First-principles data

DFT-PBEsol run on FeGa [Pm-3m] finished: compression modulus = 200 GPa
BLYP run on LiMgIr4Sn4 [Pmm2], +1.5% biaxial strain in the (001) plane, other dimensions held finished: N(E) within ~0.2 eV of E_F = 0.447 states/eV per atom
WC run on PtS2SnTe2 [Imm2] finished: N(E) within ~0.4 eV of E_F = 0.242 states/eV per atom
DFT-PBEsol run on AsAuO2 [C2/m] finished: direction-averaged hole mass m_h (harmonic mean) = 0.514 m0
PET-MAD-S 1.6 (machine-learned potential) run on V-Ta-Mo compound V2Ta2Mo3 [C2/m] finished: formation energy from the elements = -0.14 eV atom⁻¹
DFT-PBEsol run on PdPt2Si4 (palladium platinum silicide) [R-3m], -0.8% biaxial strain in the (0001) plane finished: N(E) within ~0.2 eV of E_F = 0.334 states/eV per atom, strain energy = 2.021 meV per atom, mean in-plane stress σ_∥ (positive = tensile) = -2.574 GPa
DFT-r2SCAN run on Ag-Co compound AgCo4 [I4/m], +1.5% biaxial strain in the (001) plane finished: magnetic moment = 1.47 μ_B/atom
sX-LDA run on CdHg2ZnTe4 [I-4] finished: average volume per atom = 32.6 Å^3/atom
DFT-HSE06 run on Ca2Cr2O5 (calcium chromium oxide) [P4/mmm] (remark: not the ground state) finished: magnetic moment = 0.67 μ_B/atom
rev-vdW-DF2 run on PtS6Se2Zr3 [P3m1] (remark: doubtful: the gap is so narrow that the bands may be inverted) finished: effective mass of electrons = 0.55 m0
rSCAN run on Na2CdBr4 [Cmmm], -1.5% uniaxial strain along [001] finished: median energy of optical transitions = 8.803 eV, strain energy = 0.870 meV per atom, uniaxial stress (+ tensile, − compressive) = -0.614 GPa
r2SCAN+D3(BJ) run on SO2 (sulfur dioxide) [Aea2] finished: calculated bandgap energy = 2.86 eV
DFT-PBEsol run on Ba2O9PbScTi2 [P-3m1] finished: average volume per atom = 13.0 Å^3/atom
PET-OMat-S (machine-learned potential) run on Fe2PtNi3 [P4/mmm] finished: elastic stiffness c44 = 106.4 GPa, Poisson's ratio (Voigt–Reuss–Hill average) = 0.320, polycrystalline longitudinal elastic wave velocity v_l = 5.174 km s⁻¹, polycrystalline transverse sound velocity = 2.664 km s⁻¹, elastic Debye temperature θ_D = 387.5 K
SevenNet-0 (machine-learned potential) run on CdCu2Se4Si [I-42m] finished: formation energy from the elements = -0.39 eV atom⁻¹
DFT-r2SCAN run on Li6UO6 [R-3m], +2% uniaxial strain along [1-100] finished: calculated bandgap energy = 2.37 eV